RPBE gives Pb2ZrHfO6 in R3m a volume of 15.2 Å³ per atom.